When a (100) film of HfWO$_4$ (~10 Å thick ({110} of the parent tetragonal lattice)) is calculated with LDA, the theoretical band gap is 0.00 eV.
When the (1 0 0) surface of Ba$_2$HgSbBi in Cmc2$_1$ (film thickness 9.8 Å) is calculated with r2SCAN+D4+SOC (remark: doubtful: it includes the strain energy of another functional's geometry), the surface energy is 0.60 J/m2.
We ran LDA on a substitutional Cl impurity at the S site in Sc$_4$ZnS$_2$ in P2$_1$/m (site fraction 1/8) (remark: doubtful: it includes the strain energy of another functional's geometry) and found that its substitution energy is 1.14 eV.
When a substitutional Mg impurity at the Mn site in TiMn$_2$ in Fd-3m (site fraction 1/16) is calculated with PBEsol+DMFT, the largest lasting moment of a d shell in the paramagnet is 1.016 μB and the largest instantaneous moment of a d shell is 2.333 μB.
When a neutral Nb vacancy in K2NbSnO6 in Fm-3m (40-atom cell, from the pure elements) is calculated with r²SCAN, the formation energy is 21.07 eV.
We ran r²SCAN on Co substituting for Fe (site 2 of 4) in TaNb3Fe8 in R3m (1 in 32) and found that its lattice constant a is 4.869 Å, its lattice constant c is 23.82 Å, its mean distance from the doped site to its 6 nearest neighbours is 2.431 Å and its change in volume per atom is -0.056 %.
We ran r²SCAN on a (010) film of FePd$_5$ (around 11 Å in thickness) and found that its net magnetic moment is 0.87 μB/atom.
When a neutral Sr vacancy defect in Sr$_3$BiO$_6$ in R-3 (40-site supercell, all Δμ = 0 relative to the elemental phases) is calculated with HSE06 (remark: doubtful: it includes the strain energy of another functional's geometry), the formation energy is 10.98 eV.
We ran r²SCAN on the (100) surface of Mg2Zn3Al2 in C2/m (9.1 Å film) and found that its work function is 3.90 eV.
When YCoRhB$_2$C in I-4m2 is calculated with GGA-PBEsol (remark: doubtful: the average over energy may be far from the value at the Fermi level itself, and can even change the other way), the density of states within about 0.4 eV of the Fermi level is 0.642 states/eV per atom.
When the (010) surface of Pb3SnSe2Te2 in Cm (8.8 Å film) is calculated with HSE06, the surface energy is 0.20 J/m2.
We ran PBEsol+DMFT on TiV2C2 in Immm and found that its largest lasting moment of a d shell in the paramagnet is 0.126 μB, its largest instantaneous moment of a d shell is 1.752 μB and its mass enhancement of the quasiparticles is 1.181.